Computed values

Within HSE12s, NiAlNO [P4/nmm] (remark: doubtful) is found to have a calculated direct band gap of 0.214 eV.
The (11-20) surface of Pb2SnSSe2 [P-3m1] (8.5 Å film) was studied in HISS, where its calculated direct band gap equals 1.680 eV.
Sr3SiCl2(010) surface [Immm] (t_film = 13.2 Å) was studied in PBEsol, where its calculated direct band gap equals 0.212 eV.
Within HSE12, the (11-20) surface of In4P3As [R3m] (8.4 Å film) is found to have a calculated direct band gap of 2.054 eV.
Within PBEsol, K3In2Br5(110) surface [I4/mmm] (t_film = 13.0 Å) is found to have a calculated direct band gap of 2.204 eV.
Within LDA, a sheet of WMoSSe3 [P21/m] (2 layers) is found to have a calculated direct band gap of 1.580 eV.
Within HISS, the (010) surface of Ti2HgBr4 [C2/m] (8.6 Å film) is found to have a calculated direct band gap of 1.272 eV.
The (110) surface of Ba2Bi2S5 [C2/m] (9.7 Å film) was studied in HISS+SOC, where its calculated direct band gap equals 1.853 eV.
Within HISS, MgCd2ZnSe4(11-20) surface [P3m1] (t_film = 4.2 Å) is found to have a calculated direct band gap of 3.709 eV.
The (110) surface of NaPbIrH6 [F-43m] (7.8 Å film) was studied in HISS, where its calculated direct band gap equals 3.055 eV.
Within HSE06, Cs3Rb2I5 [C2/m] is found to have a calculated direct band gap of 4.812 eV.
Within HSE06, MgSc2SnO6 [P-3m1] is found to have a calculated direct band gap of 1.922 eV.
Within HISS, a 2D slab of PbBi2Po4 [R-3m] (1-layer) is found to have a calculated direct band gap of 1.346 eV and a hole effective mass (harmonic mean over directions) of 0.209 m_e.
Ca2CdO3 [P-3m1] was studied in HSE06, where its calculated direct band gap equals 4.145 eV.
BaCdBiF(100) surface [P4/nmm] (t_film = 6.9 Å) was studied in HISS+SOC, where its calculated direct band gap equals 0.610 eV.
Measurements on bulk Ga0.5In0.5Sb (alloy, F-43m) find a band gap of 0.43 eV. The (110) surface of InGaSb2 [Pmn21] (8.7 Å film) was studied in HSEsol, where its calculated direct band gap equals 1.081 eV.